Computed values

Within GGA-PBE, B2GaLaO6 in R3, rhombohedral (remark: doubtful) is found to have a hole mass (harmonic mean over directions) of 3.888 m_e.
HS2Sc in Cmc21, orthorhombic was studied in PBE+D3(BJ), where its longest distance from S to its first shell of neighbours equals 2.604 Å.
Within GGA-PBE, BaHf2O6Sr in Cmmm, orthorhombic is found to have a formation energy of -3.31 eV per atom.
Within DFT-LDA, CoFe3MnNi in P4mm, tetragonal (+2.4% shear, axes [001] and [110]) is found to have a calculated band gap of 0.00 eV.
Within PBEsol+D3(BJ), Ca2In2O5 in Ima2, orthorhombic is found to have a formation energy of -2.34 eV per atom.
Hf2NiSi4Zr in Pm, monoclinic (uniaxially strained by -1% along [010]) was studied in DFT-LDA, where its calculated band gap equals 0.00 eV.
CoFe2Mn in C2/m, monoclinic was studied in SevenNet-0 (machine-learned potential) (remark: doubtful: it relaxed to a cell whose proportions differ from the given one's by over 8%), where its lowest optical phonon at the zone centre (negative if imaginary) equals -74.82 cm⁻¹.
NiMgTi2O6 in R3 was studied in rigid-ion Morse (force field), where its shear modulus (Hill average) equals 80.95 GPa, its Young's modulus (Hill average) equals 209.5 GPa, its elastic constant C11 equals 330.6 GPa, its elastic constant C12 equals 131.0 GPa, its elastic constant C13 equals 84.80 GPa and its elastic constant C33 equals 277.5 GPa.
Pb7S4Se3 in R-3m, rhombohedral (R-3m configuration, 29% heteroatomic pairs) was studied in HSE, where its calculated smallest direct gap equals 0.715 eV.
CrO6W in P4/mmm, tetragonal was studied in PET-OMat-S (machine-learned potential), where its volume equals 13.8 Å³ per atom.
C15 Bi2Rb (ε_biax = +2% in the (001) plane) was studied in PET-OMat-S (machine-learned potential), where its energy relative to the unstrained cell equals 4.351 meV/atom and its mean in-plane stress, positive in tension equals 0.879 GPa.
BiFeO3 in R3c, rhombohedral (ε_biax = +1% in the (0001) plane) was studied in revTPSS (remark: not the ground state), where its net magnetic moment equals 0.67 μB per atom. In experiments on BiFeO3 (perovskite), the saturation moment per atom is 0.01 μB (in a saturating field, 5 K, weak ferromagnetism of canted antiferromagnet, epitaxial film, SQUID magnetometry).